We ran r²SCAN on Ce-doped polar orthorhombic ZrO2 (Pca2₁) with Ce on 6.25% of cation sites ((001) epitaxial film, -1% biaxial strain, alloy modeled by one Zr30Ce2O64 SQS) (remark: not checked against measurements) and found that its calculated band gap E_g (counting any defect levels) is 2.37 eV.